SrSeO3 (No. 14), S_O center, 4e site (0.35, -0.06, 0.77) | r2SCAN+rVV10 with HSE06 band edges (remark: further charges may be stable) | (+/0) CTL above the VBM 1.02 eV | (+/0) CTL below the CBM 4.86 eV
ZnSn2O5 (zinc tin oxide) (No. 63), V_Zn center | HSE06 (remark: further charges may be stable) | (2+/0) CTL above the VBM 0.40 eV | (2+/0) CTL below the CBM 2.34 eV | (0/2−) CTL above the VBM 1.67 eV | (0/2−) CTL below the CBM 1.07 eV
Ba2AsSe3Br (No. 62), F_Se center, Wyckoff position 8d at (0.21, 0.0, 0.42) | HSE06 | (+/0) CTL above the VBM 1.04 eV | (+/0) CTL below the CBM 1.55 eV | (0/−) CTL above the VBM 1.59 eV | (0/−) CTL below the CBM 1.00 eV
ZrO2 (zirconium oxide) (No. 137), W_Zr center | HSE06 | (3−/4−) CTL above the VBM 5.21 eV | (3−/4−) CTL below the CBM 0.51 eV
α-Al2O3, Cl_O center | PBE0 (remark: the host may rearrange around Cl_O(-1)) | (+/−) CTL above the VBM 8.17 eV
M-YNbO4, F_O center, Wyckoff site 8f, x = 0.16, y = 0.29, z = 0.66 | HSE06 (remark: further charges may be stable) | (+/0) CTL above the VBM 3.95 eV | (+/0) CTL below the CBM 1.29 eV | (0/−) CTL above the VBM 4.62 eV | (0/−) CTL below the CBM 0.62 eV
yavapaiite-type BaGe(PO4)2, C_O center, Wyckoff position 8j (0.02, 0.25, 0.32) | r2SCAN with HSE06 band edges (remark: further charges may be stable) | (2+/0) CTL above the VBM 2.71 eV | (2+/0) CTL below the CBM 3.83 eV | (0/−) CTL above the VBM 3.59 eV | (0/−) CTL below the CBM 2.95 eV | (−/2−) CTL above the VBM 5.21 eV | (−/2−) CTL below the CBM 1.32 eV
wurtzite AlN (P63mc), C on N's site | HSE06 (remark: C_N(+4) may not be converged) | (4+/+) CTL above the VBM 0.26 eV | (4+/+) CTL below the CBM 5.33 eV
ZnTe (zinc telluride) (No. 186), Zn_i center | DD-RSH-CAM (remark: further charges may be stable) | (2+/+) CTL above the VBM 1.22 eV | (2+/+) CTL below the CBM 1.59 eV | (+/0) CTL above the VBM 1.45 eV | (+/0) CTL below the CBM 1.37 eV
olivine Mg2GeO4, V_Ge center | r2SCAN with HSE06 band edges (remark: further charges may be stable) | (2−/3−) CTL above the VBM 3.62 eV | (2−/3−) CTL below the CBM 1.86 eV | (3−/4−) CTL above the VBM 4.40 eV | (3−/4−) CTL below the CBM 1.07 eV
zinc-blende InP, nearest-neighbor Mg_In–V_P pair | r2SCAN (remark: at or just beyond a band edge in HSE06) | (0/−) CTL above the VBM 1.09 eV
Bi2Si2O7 (No. 12), Pb_Bi center | HSE06 | (+/−) CTL above the VBM 0.87 eV | (+/−) CTL below the CBM 2.61 eV